crystal & symmetry & system & method & remark & result \\
\hline
Sc2AuGa3 & P3m1 & - & HSE06 & - & formation energy -0.74 eV/atom \\
tetragonal Co$_{2}$ScBSi & I4mm, No. 107 & - & r2SCAN & - & cell parameter a 3.617 Å; unit-cell edge length c 8.870 Å; crystal density 5.775 g/cm^3; average nearest-neighbour interatomic distance 2.214 Å \\
rhombohedral RuPdF$_{6}$ & R-3, No. 148 & (0001)-plane biaxial strain: +1% & r2SCAN & doubtful: two programs disagree under PBEsol & mean density of states in a window of roughly ±0.2 eV centred on E$_{F}$ 0.559 states/eV per atom \\
Gd3As2Bi & P-3m1 & - & MACE-MPA-0 (machine-learned potential) & - & cell volume per atom 27.7 Å3/atom \\
tetragonal Al$_{2}$Ag$_{2}$La & I4/mmm, No. 139 & at 6 GPa & PET-OMAD-S (machine-learned potential) & doubtful: it relaxed to a cell whose proportions differ from the given one's by over 8% & frequency of the lowest Γ-point optical mode (negative values denote imaginary frequencies) 104.0 1/cm \\
rhombohedral Ni$_{3}$IrSc$_{2}$ & R-3m, No. 166 & - & SOGGA11 & - & formation energy -0.65 eV/atom \\
monoclinic Zn$_{3}$Ag$_{6}$AuCd$_{2}$ & C2/m, No. 12 & - & r2SCAN & - & mean density of states in a window of roughly ±0.4 eV centred on E$_{F}$ 0.260 states/eV per atom; ω$_{max}$(Γ) of the simulation cell 175.3 1/cm; enthalpy of mixing ΔH$_{mix}$ from the P4/mmm end members AuAg$_{2}$Zn and CdAg$_{2}$Zn 5.196 meV/atom \\
orthorhombic ScNaSeTe & I2$_{1}$2$_{1}$2$_{1}$, No. 24 & - & HSE06 & - & theoretical bandgap energy 2.80 eV \\
trigonal Au$_{2}$ScYGe$_{2}$ & P3m1, No. 156 & - & AM05 & - & mean density of states in a window of roughly ±0.2 eV centred on E$_{F}$ 0.257 states/eV per atom \\
tetragonal TiCu$_{2}$Ag$_{2}$S$_{4}$ & I-42m, No. 121 & - & PET-MAD-S 1.6 (machine-learned potential) & - & K$_{0}$ 62 GPa \\
NbW3MoC5 & P3m1 & - & PET-OMat-S (machine-learned potential) & - & elastic stiffness c44 205.8 GPa; Poisson's ratio ν$_{H}$ in the Hill approximation 0.231; longitudinal sound speed in the polycrystalline material 7.248 km s⁻¹; polycrystalline transverse sound velocity 4.289 km s⁻¹; Debye temperature derived from elastic moduli 640.8 K \\
monoclinic ordered ZnS$_{0.25}$Se$_{0.25}$Te$_{0.5}$ & Cm, No. 8 & -3% uniaxial deformation along [010] & DD-r²SCANH & - & theoretical smallest valence-to-conduction band gap at the same k-point 1.487 eV \\
Ti3Co2Ga & P4/mmm & - & MACE-MPA-0 (machine-learned potential) & - & shear modulus (VRH average) 47.74 GPa; E$_{Hill}$ 129.1 GPa; elastic stiffness c11 205.2 GPa; elastic stiffness c12 93.86 GPa; elastic stiffness c13 125.5 GPa; elastic stiffness c33 212.4 GPa \\
hexagonal Au$_{5}$Si & P-62m, No. 189 & - & SevenNet-l3i5 (machine-learned potential) & doubtful: it relaxed to a cell whose proportions differ from the given one's by over 8% & elastic stiffness c11 153.1 GPa; elastic stiffness c12 153.8 GPa; elastic stiffness c13 92.76 GPa; elastic stiffness c33 111.2 GPa; elastic stiffness c44 -11.95 GPa \\
monoclinic HfSc$_{2}$MgN$_{4}$ & P2/m, No. 10 & under uniaxial strain of +3% in the [100] direction, other dimensions fixed & PBEsol & - & mean density of states in a window of roughly ±0.2 eV centred on E$_{F}$ 0.040 states/eV per atom; E$_{strained}$ − E$_{unstrained}$ 12.45 meV/atom; σ (uniaxial, tension positive) 11.69 GPa \\
cubic CrV$_{3}$ & Fm-3m, No. 225 & - & r2SCAN & without LO-TO splitting & maximum zone-center phonon frequency (no LO-TO splitting) 298 1/cm \\
trigonal GaCu$_{2}$ScO$_{4}$ & P-3m1, No. 164 & at 12 GPa & PBEsol & - & cell volume per atom 11.0 Å3/atom \\
B2 AlY & - & - & PBEsol & - & mean density of states in a window of roughly ±0.4 eV centred on E$_{F}$ 0.427 states/eV per atom \\
orthorhombic CuPdRhTi & Pmmm, No. 47 & - & PBEsol & - & formation energy -0.57 eV/atom \\
tetragonal ordered TlCd$_{0.5}$Zn$_{0.5}$F$_{3}$ & P4/mmm, No. 123 & (001)-plane biaxial strain: +2.4% & PBEsol & without LO-TO splitting & maximum zone-center phonon frequency (no LO-TO splitting) 488 1/cm \\
Ba2InPO6 & Fm-3m & +2.25% biaxial strain in the (001) plane & PET-OMat-S (machine-learned potential) & - & frequency of the lowest Γ-point optical mode (negative values denote imaginary frequencies) 111.8 1/cm \\
tetragonal AlNiPt$_{2}$Co$_{2}$ & P4mm, No. 99 & - & TPSS & - & theoretical bandgap energy 0.00 eV \\
HgBr & I4/mmm & - & HSE06+D3 & doubtful: two programs disagree under rev-vdW-DF2 & theoretical bandgap energy 3.12 eV \\
tetragonal Cd$_{3}$Mg$_{4}$O$_{7}$ & I4/mmm, No. 139 & - & PBEsol & - & formation energy -2.00 eV/atom \\